At the HSE level, NaCu$_{3}$S$_{2}$ (space group C2/m) shows a computed electronic band gap of 1.36 eV.
According to r²SCAN+rVV10, CsAgP$_{2}$S$_{6}$ (space group C2) has a theoretical density of 3.25 g/cm^3, a ΔE vs. competing phases of 4 meV per atom and an E$_{coh}$ per atom of 3.49 eV atom⁻¹.
At the r²SCAN level, Bi$_{2}$CoHfO$_{6}$ (space group P2$_{1}$/c) shows an average volume per atom of 12.9 Å^3/atom.
According to r²SCAN, PbLa2NiO6 (space group P21/c) has a maximum atomic magnetic moment μ$_{max}$ of 1.60 Bohr magnetons, a saturation magnetization of 0.00 T and a min(E$_{non}$-FM) − E$_{FM}$ of -18.4 meV per magnetic atom.
According to GGA-PBE, Ir6Sn5B2 (space group P-62m) has a shear modulus G of 59 GPa and a Young's modulus of 159 GPa.
According to r²SCAN+rVV10, NbTeI$_{3}$ (space group P2/c) has a ΔH$_{f}$ of -0.55 eV atom⁻¹.
According to HSE, Cu$_{4}$TiTe$_{4}$ (space group P$\bar{4}$2m) has a computed smallest valence-to-conduction band separation at the same k-point of 1.37 eV.
At the r²SCAN level, PbMgTi$_{2}$O$_{6}$ (space group R$\bar{3}$) (spin-paired calculation) shows a theoretical density of 5.21 g/cm^3 and an E$_{coh}$ per atom of 5.96 eV atom⁻¹.
At the r²SCAN+U level, K$_{2}$MoF$_{6}$ (space group C2/m) (remark: the magnetic order is undecided) shows a maximum atomic magnetic moment μ$_{max}$ of 1.09 Bohr magnetons, a saturation magnetization of 0.14 T and a min(E$_{non}$-FM) − E$_{FM}$ of 0.0 meV per magnetic atom.
According to r²SCAN, LiLaSiO$_{4}$ (lithium lanthanum orthosilicate) (space group Cc) has an average volume per atom of 12.4 Å^3/atom.
At the r²SCAN+U level, CuCrO$_{4}$ (copper(II) chromate) (space group Cmcm) (metal: Li) shows a lower limit of the electrochemical stability window vs. Li of 3.89 V and a gravimetric lithium storage capacity in the initial reduction step of 149 mAh/g.
At the r²SCAN level, LiIrPtGa$_{4}$ (space group P4/mmm) shows a ΔE vs. competing phases of 26 meV per atom and a Fermi-level density of states of 0.37 per eV per atom.
According to r²SCAN, NaMgAlF$_{6}$ (space group Cm) has a magnetic moment of 0.00 Bohr magnetons per atom.
According to PBE+U, Cd$_{2}$MnUO$_{6}$ (space group C2/c) has a maximum atomic magnetic moment μ$_{max}$ of 4.23 Bohr magnetons, a saturation magnetization of 0.00 T and a min(E$_{non}$-FM) − E$_{FM}$ of -1 meV per magnetic atom.
According to r²SCAN+rVV10, Ra$_{4}$Ba$_{2}$Au$_{3}$As$_{3}$ (space group P$\bar{3}$m1) has a theoretical density of 8.45 g/cm^3, a ΔE vs. competing phases of 14 meV per atom and an E$_{coh}$ per atom of 3.70 eV atom⁻¹.
At the r²SCAN+rVV10 level, Cu$_{5}$Ti$_{2}$I$_{13}$ (space group P1) shows a computed smallest valence-to-conduction band separation at the same k-point of 0.51 eV.